With r2SCAN+rVV10, we obtain for the holmium iron antimonide Ho$_{6}$FeSb$_{2}$ (P$\bar{6}$2m) a plasma frequency ω<sub>p</sub> of 2.05 eV, a root mean square (RMS) electron velocity on the Fermi surface of 2.30 ×10⁵ m/s, an electrical resistivity times electron MFP of 29.7 ×10⁻¹⁶ Ω m², a minimum plasma frequency of 1.87 eV, a highest plasma frequency ω<sub>p</sub> in any direction of 2.36 eV and a product of resistivity and electron mean free path along the most favourable axis of 22.6 ×10⁻¹⁶ Ω m².
Calculations on GaPdRh<sub>2</sub>Sc<sub>4</sub> (R-3m) with DFT-r2SCAN yield a plasma frequency ω<sub>p</sub> of 4.82 eV, a root mean square (RMS) electron velocity on the Fermi surface of 5.66 ×10⁵ m/s, an electrical resistivity times electron MFP of 12.6 ×10⁻¹⁶ Ω m², a minimum plasma frequency of 4.60 eV, a highest plasma frequency ω<sub>p</sub> in any direction of 4.93 eV and a product of resistivity and electron mean free path along the most favourable axis of 12.1 ×10⁻¹⁶ Ω m².